Simulation summary

Task: estimate the SCAN+rVV10 result for Re at the Ti position in C15 Co2Ti (25% Re).
Answer: density of states within about 0.4 eV of the Fermi level 1.045 states/eV per atom, spin polarisation near the Fermi level -30.96 %, net spin moment of the cell 10.33 μB and largest spin moment on one atom 1.485 μB

Q: What does MACE-MPA-0 (machine-learned potential) give for the Co8W(001) surface (I4/mmm) (7.0 Å film)?
A: The surface energy is 2.75 J/m².

Task: estimate the N12 result for Hg at the Au position in AuPt3Sr2Si4 (P-4m2) (1 in 4).
Answer: density of states within about 0.4 eV of the Fermi level 0.410 states/eV per atom

Task: estimate the rMS-RPBEl result for a neutral missing Sb atom in ordered AlP0.8Sb0.2 (I-4) (40-atom cell, from the pure elements) (remark: doubtful: it includes the strain energy of another functional's geometry).
Answer: formation energy 3.43 eV

Task: estimate the DFT (r2SCAN) result for a neutral missing N atom in NiFeCs2C6N6 (Fm-3m) (32-atom cell, from the pure elements).
Answer: formation energy 5.28 eV

Q: What does DFT (PBEsol) give for Na at the Ge position in L21 Co2MnGe (25% Na)?
A: The density of states within about 0.4 eV of the Fermi level is 0.579 states/eV per atom, the spin polarisation near the Fermi level is 56.63 %, the net spin moment of the cell is 17.16 μB and the largest spin moment on one atom is 2.975 μB.

Task: estimate the AM05 result for the (10-10) surface of SrLa2Cu6 (P6/mmm) (12.8 Å film) (remark: doubtful: it includes the strain energy of another functional's geometry).
Answer: surface energy 1.39 J/m²

Task: estimate the DFT (r2SCAN) result for Sn5In4 (I4/mmm) (remark: doubtful).
Answer: density of states within about 0.4 eV of the Fermi level 0.444 states/eV per atom

Task: estimate the SOGGA result for SnAgFrCl4F2 (C2) (remark: doubtful: the cell and its end members may not have kept one structure).
Answer: energy of mixing from FrAgSnF6 and FrAgSnCl6 in the P312 structure -24.49 meV/atom

Q: What does DFT (r2SCAN) give for a neutral missing Sc atom (8-fold site) in Cu2HfSc3 (P4/mmm) (24-atom cell, from the pure elements) (remark: doubtful)?
A: The formation energy is 2.60 eV.

Task: estimate the DFT-LDA result for V3Ag2S6Te (P-62m).
Answer: density of states within about 0.4 eV of the Fermi level 0.451 states/eV per atom

Q: What does vdW-DF3-opt1 give for a neutral Hf-on-Rh antisite defect in Zn2Rh4HfMg (P4/mmm) (32-atom cell, from the pure elements)?
A: The formation energy is 1.54 eV.

Q: What does DFT (PBEsol) give for NbAuAl (P63/mmc)?
A: The bulk modulus is 173 GPa.

Q: What does hybrid DFT (HSE06) give for the SnTi3C(100) surface (P4/mbm) (8.9 Å film)?
A: The work function is 2.86 eV.

Task: estimate the PBEsol+DMFT result for NiLi2O3 (C2/m).
Answer: calculated band gap 1.56 eV

Q: What does hybrid DFT (HSE06) give for Al4PtCo3 (R3)?
A: The density of states within about 0.4 eV of the Fermi level is 0.169 states/eV per atom, the spin polarisation near the Fermi level is 25.03 % and the largest spin moment on one atom is 1.785 μB.

Q: What does DFT (r2SCAN) give for the (001) surface of Zr2Ti2C3 (C2/m) (5.3 Å film)?
A: The mean distance to the nearest neighbour is 2.129 Å, the distance between the film's outermost nuclei is 3.537 Å and the shortest distance between two atoms is 2.066 Å.

Q: What does PET-OMat-S (machine-learned potential) give for Co8Rh5Ir3 (P3m1)?
A: The bulk modulus is 204 GPa.

Task: estimate the PET-OMAD-S (machine-learned potential) result for a neutral missing Sn atom in a sheet of SnInSe3 (30-atom cell, from the pure elements).
Answer: formation energy 1.17 eV

Q: What does HISS give for Nb2Se3 (P3m1)?
A: The density of states within about 0.2 eV of the Fermi level is 0.345 states/eV per atom.

Task: estimate the mBEEF result for a neutral missing Al atom (site 2 of 3) in Al4Au3MgSr2 (P-4m2) (30-atom cell).
Answer: density of states within about 0.4 eV of the Fermi level 0.496 states/eV per atom

Q: What does MACE-MPA-0 (machine-learned potential) give for the NiMoTiHf(110) surface (F-43m) (4.4 Å film)?
A: The surface energy is 1.81 J/m².

Task: estimate the MACE-MPA-0 (machine-learned potential) result for a neutral missing N atom (next to 5 Mo and 1 Ti) in Mo3Ti5N4 (Pmm2) (24-atom cell, from the pure elements).
Answer: formation energy 1.96 eV

Task: estimate the DFT (r2SCAN) result for the Sc2LaNO2(11-20) surface (P-3m1) (4.8 Å film).
Answer: density of states within about 0.2 eV of the Fermi level 0.489 states/eV per atom

Task: estimate the mBEEF result for the TiNi(010) surface (Pnma) (4.1 Å film) (remark: doubtful: it includes the strain energy of another functional's geometry).
Answer: surface energy 2.16 J/m²

Task: estimate the r2SCAN0 result for a neutral Fe-on-Bi antisite defect (site 2 of 3) in Fe4Bi3LaO12 (Pm) (40-atom cell).
Answer: calculated widest gap near the Fermi level 3.352 eV, calculated gap between filled and empty levels 3.352 eV, net spin moment of the cell 45 μB and largest spin moment on one atom 4.253 μB

Q: What does DD-r2SCANH give for Ag at the Cu position in SnCu2MgS4 (I-42m) (12.5% Ag)?
A: The calculated widest gap near the Fermi level is 1.659 eV and the calculated gap between filled and empty levels is 1.659 eV.
In experiments on undoped SnCu2MgS4 (I-42m), the band gap is 1.6 eV.

Q: What does DD-RSH-CAM give for Mo at the P position (site 2 of 2) in CaP2N4 (Cc) (1 in 8) (remark: doubtful: differences from other cells or methods may come from unequal k-meshes, smearings or other settings)?
A: The largest spin moment on one atom is 0.518 μB.

Q: What does LC-ωPBE give for Ag4SiGeSe2Te4 (Cm) (remark: doubtful: it includes the strain energy of another functional's geometry)?
A: The energy of mixing from Ag2GeSeTe2 and Ag2SiSeTe2 in the Cmc21 structure is -0.428 meV/atom.

Q: What does hybrid DFT (HSE06) give for the (010) surface of HgSnS (P21/m) (9.9 Å film)?
A: The electron affinity is 3.86 eV.

Task: estimate the r2SCAN+SOC result for a neutral missing In atom in InIr2Sc (P4/mmm) (32-atom cell, from the pure elements).
Answer: formation energy 3.45 eV

Task: estimate the DFT (PBEsol) result for the BiInNi3(11-20) surface (P-6m2) (4.3 Å film).
Answer: density of states within about 0.2 eV of the Fermi level 0.902 states/eV per atom